| compound | case | theory | remark | result |
|---|---|---|---|---|
| a-Al2O3/a-InGaZn4O7 interface with a nearby oxygen vacancy | at a depth of 5.1 Å in amorphous Al2O3 from interface 2, 3-fold coordinated by Al, E_F = E_VBM of a-InGaZn4O7, relative to molecular O2 | HSE06 | one site in one model; not checked against measurements | formation energy of the defect with charge q = +1 2.44 eV; formation energy of the defect with charge q = 0 5.90 eV |
| clean Ru(0001) | surface Ru atom (bonded to 9 Ru, and to O of the adsorbate; level with the adsorbate-free surface's top heavy atom; one of 2 alike) beside intact adsorbed SO2, coverage = 0.99/nm2 | r²SCAN on r²SCAN+rVV10 geometries | - | atoms-in-molecules (AIM) charge on Ru in the ground state 0.21 e; Q_Bader of Ru (final state, incl. core-hole charge) -0.10 e |
| amorphous SiO2 with 4.1 F per nm² | etch step (*O)SiF3 + FNO(g) → *ONO + SiF4(g) (FNO breaking the last Si-O back bond; once the site has reacted with 1 HF), at the Si that starts bonded to F at 1.56, F at 1.57, F at 1.57 and O at 1.61 Å, whose 1.61 Å bond breaks, 1.45 nm² cell | HSE06-D3(BJ)//r²SCAN+rVV10 with a CCSD(T) cluster correction | not checked against measurements; one patch of a glass that a learned potential made; one site of one small amorphous model; the surface is metastable, as it has a lower form | initial-state adsorption energy E_ad (negative for binding) -0.17 eV; reaction energy from separated reactants to separated products -0.09 eV; final-state energy relative to the separated reactants (products still adsorbed) -0.32 eV; E_des of the gaseous product 0.23 eV |
| O vacancy with one H inside, in amorphous GaZnO (cation ratio Ga:Zn = 1:1) | mean over the 4 sites having 1 Ga and 3 Zn as neighbours | HSE06 | a learned potential made the glass; not checked against measurements | energy of reaction per H for incorporation of H from H2 gas into the vacancy, q = +2 before and +1 after filling, E_F at CBM (negative = exothermic) -1.47 eV |